Simulation summary

According to DFT (PBE), a neutral B interstitial in C14 HfAl2 [P63/mmc] (36-atom cell) has a D(E) averaged from about 0.4 eV below to about 0.4 eV above EF of 0.369 states/eV per atom.